DFT results

Q: What does HSE06 give for AgAlO2 [Pna21]?
A: The net spin moment is 0.00 μ_B/atom.

Q: What does r²SCAN give for NiTi9O15 [P-1] (remark: the magnetic order is undecided)?
A: The net spin moment is 0.00 μ_B/atom.

Task: estimate the r²SCAN result for Ba2NbO4 [No. 139].
Answer: mean atomic volume 16.1 A^3/atom

Task: estimate the r²SCAN+rVV10 result for CF5NS2(021) surface [No. 2].
Answer: specific surface energy 0.11 J/m²

Q: What does HSE06+D3 give for Ag2Cs3LiS2Te [No. 11]?
A: The mean atomic volume is 27.6 A^3/atom.

Q: What does r²SCAN give for the (110) surface of Na2TeO4 [Pbcn]?
A: The ionisation energy is 5.97 eV.

Task: estimate the r²SCAN result for CN3Nb4 [No. 187].
Answer: computed VBM–CBM gap 0.00 eV

Q: What does r²SCAN+rVV10 give for IrSbTe [P213]?
A: The mean atomic volume is 22.1 A^3/atom.

Task: estimate the r²SCAN+rVV10, against HSE06's band edges result for Ag on Cd's site in Mg4CdS5 [I-4].
Answer: acceptor ionization energy 1.69 eV, trap depth of the deepest defect level, relative to the nearest band edge 1.69 eV, photon energy at the acceptor emission maximum 1.91 eV and classical energy barrier to non-radiative capture at the defect 2.27 eV

Q: What does r²SCAN give for Mo3O36RuSc17 [No. 1]?
A: The formation enthalpy is -3.33 eV/atom.

Q: What does a search for hops corrected in HSE06 (with a learned potential, which alone relaxed some or all structures) give for zircon-type LuO4V (ion: H, by: interstitial, directions: 1)?
A: The hydrogen interstitial migration energy along the most favorable pathway (HSE06) is 0.37 eV.

Q: What does r²SCAN give for B2Ru3 [No. 189]?
A: The mean atomic volume is 10.8 A^3/atom.

Task: estimate the GGA-PBEsol result for a dilute Cr solute in Ta3Si [P42/n].
Answer: Cr solution enthalpy 0.89 eV, Cr dissolution enthalpy under solute-saturated conditions 1.11 eV, volume change per Cr solute atom -5.6 Å^3 and binding energy between a vacancy and a solute Cr atom 0.36 eV

Task: estimate the r²SCAN result for Al2GaO10Sc3Zn [No. 15].
Answer: weighted surface energy of the Wulff shape 0.65 J/m², percentage area of the main crystallographic form in the equilibrium habit 67 %, particle flatness (Wulff model) 3.82, degree of elongation of the equilibrium particle shape 1.01, equilibrium morphology sphericity 0.66 and formation energy ΔEf for a 5 nm crystallite -3.084 eV/atom

Task: estimate the HSE06 result for Al2SeSi [No. 33].
Answer: net spin moment 0.00 μ_B/atom

Q: What does r²SCAN+rVV10 give for orthorhombic Bi2S3(101) surface?
A: The specific surface energy is 0.36 J/m².

Q: What does r²SCAN give for InIrLiTa [No. 216]?
A: The formation enthalpy is -0.50 eV/atom.

Q: What does r²SCAN+rVV10 give for ReSb5O12(SO4)4 [P-1]?
A: The density is 4.96 g/cm^3, the E_hull (compound itself excluded from the hull) is 19 meV/atom and the E_coh is 4.40 eV/atom.

Q: What does r²SCAN give for YAl2 [P6/mmm]?
A: The formation enthalpy is -0.54 eV/atom.
In the lab, YAl2 (Fd-3m) shows a formation enthalpy of -151 kJ/mol (298 K).

Task: estimate the HSE06 result for MgO13Sn3Zr3 [No. 173].
Answer: computed VBM–CBM gap 5.33 eV

Task: estimate the r²SCAN result for TiTa2W3Re4 [R-3m].
Answer: bulk elastic modulus 300 GPa

Q: What does r²SCAN give for Co4Sc3Cr2V3O16 [P21]?
A: The mean atomic volume is 10.9 A^3/atom.

Q: What does r²SCAN give for AlCFeMn2 [No. 123]?
A: The bulk elastic modulus is 136 GPa.

Q: What does r²SCAN give for M-type GdO4Ta(110) surface (atoms: as cut, against: SiC)?
A: The IE (semilocal DFT) is 4.20 eV, the electron affinity χ from a semilocal functional is -0.37 eV, the electron injection barrier from cubic SiC (non-hybrid DFT) is 4.85 eV, the non-hybrid VBO (depth of the VBM below that of cubic SiC) is -1.99 eV and the semilocal barrier height ΦB from cubic SiC (lower of the electron and hole values) is -1.99 eV.

Q: What does r²SCAN give for Sc2Hf3Co3Cu2Sn2Sb3 [R3m]?
A: The formation enthalpy is -0.64 eV/atom.

Task: estimate the r²SCAN+rVV10 result for Na3O4Sb [No. 13].
Answer: net spin moment 0.00 μ_B/atom

Q: What does r²SCAN give for BrCdF15Pd7(011) surface [No. 1] (remark: may be polar)?
A: The specific surface energy is 0.61 J/m².

Task: estimate the r²SCAN result for Au3IrZr2(010) surface [No. 38].
Answer: specific surface energy 1.39 J/m²

Task: estimate the r²SCAN+U result for FeMg3O4 [No. 139].
Answer: mean atomic volume 9.6 A^3/atom

Task: estimate the r²SCAN result for IrSnTa [No. 131].
Answer: mean atomic volume 19.9 A^3/atom

Q: What does r²SCAN+rVV10 give for TaNCl2 [P63/m]?
A: The formation enthalpy is -1.45 eV/atom.

Task: estimate the r²SCAN+U+rVV10 result for Fe2Si4O11 [P-1].
Answer: area-normalized exfoliation energy 14.0 meV Å⁻²